First-principles data

Within r2SCAN meta-GGA, vanadium (V, which isn't a vacancy) on Si's site next to interstitial C in 4H-SiC in P63mc (4H polytype, charge +1, C3v symmetry, local vibrational mode: the only one, mainly a stretch of C-C) (remark: the ground state's spin is unsure) is found to have an isotope shift of the harmonic wavenumber (¹³C in place of ¹²C at the defect's C) of -37.2 cm-1 and an isotope shift of the harmonic wavenumber (¹³C in place of ¹²C at a C 1.32 Å from the defect's C) of -23.9 cm-1. A defect pair of a N dopant on a Se site and a Li dopant on a Zn site in zinc monoselenide (charge -1, C3v symmetry, local vibrational mode: the highest of 3, 2-fold degenerate) was studied in r2SCAN meta-GGA (remark: the cell may be too small), where its isotope shift of the harmonic wavenumber (¹⁵N in place of ¹⁴N at the defect's N) equals -16.2 cm-1. A defect pair of an interstitial H atom and a Ge dopant on an Al site in aluminium nitride (charge 0, Cs symmetry, local vibrational mode: the highest of 3, mainly a stretch of Ge-H) was studied in r2SCAN meta-GGA, where its isotope shift of the harmonic wavenumber (D in place of the defect's H) equals -486.6 cm-1 and its harmonic H/D wavenumber ratio (D in place of the defect's H) equals 1.391. Within r2SCAN meta-GGA, P on Ge's site next to Y on Ge's site in alpha-quartz GeO2 in P3121 (charge 0, C1 symmetry, local vibrational mode: the 6th highest of 9, in a phonon gap) (remark: its lab check passed, but had no case like this) is found to have an isotope shift of the harmonic wavenumber (¹⁸O in place of ¹⁶O at an O 1.56 Å from the defect's P) of -12.6 cm-1. Within r2SCAN meta-GGA, a defect pair of a native O interstitial and a native O interstitial in β-gallia (charge 0, at a 3-fold site of O, C1 but nearly Cs symmetry, local vibrational mode: the highest of 2, mainly a stretch of O-O) (remark: its lab check passed, but had no case like this) is found to have an isotope shift of the harmonic wavenumber (¹⁸O in place of ¹⁶O at both of the defect's O) of -23.7 cm-1 and an isotope shift of the harmonic wavenumber (¹⁸O in place of ¹⁶O at an O 1.47 Å from the defect's O) of -30.3 cm-1. Within r2SCAN meta-GGA, Si on Y's site next to Si on Y's site in cubic Y2O3 in Ia-3 (charge +2, C1 symmetry, local vibrational mode: the 2nd highest of 8) (remark: its lab check passed, but had no case like this) is found to have an isotope shift of the harmonic wavenumber (³⁰Si in place of ²⁸Si at both of the defect's Si) of -11.4 cm-1 and an isotope shift of the harmonic wavenumber (¹⁸O in place of ¹⁶O at an O 1.66 Å from the defect's Si) of -15.1 cm-1. Within r2SCAN meta-GGA, a defect pair of an O vacancy and a Si dopant on a Hf site in hafnium zirconate in Pc, No. 7 (polar orthorhombic phase, Hf and Zr in alternate (001) planes, charge +2, at a 3-fold site of O, C1 symmetry, local vibrational mode: the 2nd highest of 2) (remark: its lab check passed, but had no case like this; may lie within the host's longitudinal optical band) is found to have an isotope shift of the harmonic wavenumber (³⁰Si in place of ²⁸Si at the defect's Si) of -8.8 cm-1 and an isotope shift of the harmonic wavenumber (¹⁸O in place of ¹⁶O at an O 1.68 Å from the defect's Si) of -8.6 cm-1. A defect pair of a Se dopant on an As site and a C dopant on an As site in gallium monoarsenide (charge 0, Cs symmetry, local vibrational mode: the 3rd highest of 3, mainly a stretch of Ga-C) was studied in r2SCAN meta-GGA, where its isotope shift of the harmonic wavenumber (¹³C in place of ¹²C at the defect's C) equals -20.1 cm-1. C on O's site next to La on Hf's site in monoclinic HfO2 in P21/c (charge +3, at a 3-fold site of O, C1 symmetry, local vibrational mode: the highest of 3, mainly a stretch of O-C) was studied in r2SCAN meta-GGA (remark: its lab check passed, but had no case like this), where its isotope shift of the harmonic wavenumber (¹³C in place of ¹²C at the defect's C) equals -31.1 cm-1 and its isotope shift of the harmonic wavenumber (¹⁸O in place of ¹⁶O at an O 1.30 Å from the defect's C) equals -24.8 cm-1. A defect pair of a N dopant on an O site and an Al dopant on an In site in bixbyite indium sesquioxide in Ia-3, No. 206 (charge +2, C1 symmetry, local vibrational mode: the 2nd highest of 3 found about its light atoms, shared by the defect's Al and N) was studied in r2SCAN meta-GGA (remark: its lab check passed, but had no case like this), where its isotope shift of the harmonic wavenumber (¹⁵N in place of ¹⁴N at the defect's N) equals -11.8 cm-1. A defect pair of an interstitial H atom and a F dopant on an O site in alpha-tin(II) oxide in P4/nmm, No. 129 (charge +2, C1 symmetry, local vibrational mode: the highest of 3, mainly a stretch of O-H) was studied in r2SCAN meta-GGA, where its isotope shift of the harmonic wavenumber (D in place of the defect's H) equals -908.3 cm-1, its harmonic H/D wavenumber ratio (D in place of the defect's H) equals 1.373 and its isotope shift of the harmonic wavenumber (¹⁸O in place of ¹⁶O at an O 0.98 Å from the defect's H) equals -11.1 cm-1. A defect pair of a Ti dopant on a Mo site and a C dopant on a S site in 2H-molybdenum(IV) sulfide (2H polytype, at the measured lattice, charge 0, Cs symmetry, local vibrational mode: the 2nd highest of 3) was studied in r2SCAN meta-GGA, where its isotope shift of the harmonic wavenumber (¹³C in place of ¹²C at the defect's C) equals -18.7 cm-1. Within r2SCAN meta-GGA, a defect pair of a P vacancy and a N dopant on a P site in indium monophosphide (charge -1, C1 symmetry, local vibrational mode: the 3rd highest of 3) is found to have an isotope shift of the harmonic wavenumber (¹⁵N in place of ¹⁴N at the defect's N) of -12.0 cm-1. Within r2SCAN meta-GGA, a defect pair of a Si dopant on a Ga site and a N dopant on a P site in gallium monophosphide (charge -1, Cs symmetry, local vibrational mode: the highest of 8, shared by the defect's N and Si) is found to have an isotope shift of the harmonic wavenumber (³⁰Si in place of ²⁸Si at the defect's Si) of -6.3 cm-1 and an isotope shift of the harmonic wavenumber (¹⁵N in place of ¹⁴N at the defect's N) of -20.9 cm-1. A defect pair of a substitutional Si atom and a substitutional C atom in germanium (at the measured lattice, charge 0, C3v symmetry, local vibrational mode: the highest of 4, mainly a stretch of Si-C) was studied in r2SCAN meta-GGA, where its isotope shift of the harmonic wavenumber (¹³C in place of ¹²C at the defect's C) equals -18.8 cm-1 and its isotope shift of the harmonic wavenumber (³⁰Si in place of ²⁸Si at the defect's Si) equals -2.8 cm-1. O on As's site next to a vacancy of Al in zinc-blende AlAs in F-43m (charge 0, C3v symmetry, local vibrational mode: the 4th highest of 5, in a phonon gap) was studied in r2SCAN meta-GGA (remark: its lab check passed, but had no case like this; the ground state's spin is unsure), where its isotope shift of the harmonic wavenumber (¹⁸O in place of ¹⁶O at the defect's O) equals -8.6 cm-1. A defect pair of an interstitial O atom and a P dopant on a Ge site in zinc-blende SiGe in F-43m, No. 216 (an ordered alloy, charge +1, Cs symmetry, local vibrational mode: the 7th highest of 7, in a phonon gap) was studied in r2SCAN meta-GGA (remark: its lab check passed, but had no case like this), where its isotope shift of the harmonic wavenumber (¹⁸O in place of ¹⁶O at the defect's O) equals -0.3 cm-1. A defect pair of a Li dopant on a Ga site and a B dopant on a Ga site in gallium mononitride (charge -2, C1 symmetry, local vibrational mode: the 3rd highest of 8 found about its light atoms, in a phonon gap) was studied in r2SCAN meta-GGA (remark: its lab check passed, but had no case like this; further local modes may be missing), where its isotope shift of the harmonic wavenumber (¹⁰B in place of ¹¹B at the defect's B) equals 6.9 cm-1. A defect pair of an interstitial H atom and a Si dopant on an Al site in rhombohedral lanthanum aluminum oxide in R-3c, No. 167 (charge 0, C1 symmetry, local vibrational mode: the highest of 3) was studied in r2SCAN meta-GGA (remark: may depend on the cell's size and k-points), where its isotope shift of the harmonic wavenumber (D in place of the defect's H) equals -451.3 cm-1 and its harmonic H/D wavenumber ratio (D in place of the defect's H) equals 1.404. Within r2SCAN meta-GGA, a defect pair of a C dopant on an As site and a C dopant on an As site in cubic boron monoarsenide in F-43m, No. 216 (charge 0, Cs symmetry, local vibrational mode: the 10th highest of 12 found about its light atoms, in a phonon gap) (remark: its lab check passed, but had no case like this; the structure may be metastable in r2SCAN; a nearby empty level may soften the modes too much; further local modes may be missing) is found to have an isotope shift of the harmonic wavenumber (¹³C in place of ¹²C at both of the defect's C) of -7.2 cm-1. Within r2SCAN meta-GGA, a defect pair of a P dopant on a Si site and a N dopant on an O site in hafnon (hafnium(IV) silicate) (charge +1, Cs symmetry, local vibrational mode: the only one) (remark: its lab check passed, but had no case like this; may lie within the host's longitudinal optical band) is found to have an isotope shift of the harmonic wavenumber (¹⁵N in place of ¹⁴N at the defect's N) of -1.5 cm-1. Within r2SCAN meta-GGA, a defect pair of a Ga dopant on a Mg site and a B dopant on a Mg site in magnesium monoxide (charge 0, Cs symmetry, local vibrational mode: the 3rd highest of 3, mainly a stretch of Ga-B) (remark: its lab check passed, but had no case like this; may lie within the host's longitudinal optical band) is found to have an isotope shift of the harmonic wavenumber (¹⁰B in place of ¹¹B at the defect's B) of 6.9 cm-1. Within r2SCAN meta-GGA, Mg on C's site next to interstitial H in C in Fd-3m (charge -1, Cs symmetry, local vibrational mode: the 3rd highest of 4, mostly of atoms other than the defect's H and Mg) (remark: may depend on the cell's size and k-points) is found to have an isotope shift of the harmonic wavenumber (²⁶Mg in place of ²⁴Mg at the defect's Mg) of -4.9 cm-1. Within r2SCAN meta-GGA, a defect pair of an interstitial H atom and a S dopant on an As site in CuAu-type InGaAs2 (In and Ga in alternate (001) planes (the real alloy is mostly random), charge 0, Cs symmetry, local vibrational mode: the 3rd highest of 5, a bend or wag of H across its bond to Ga) is found to have an isotope shift of the harmonic wavenumber (D in place of the defect's H) of -201.3 cm-1 and a harmonic H/D wavenumber ratio (D in place of the defect's H) of 1.406.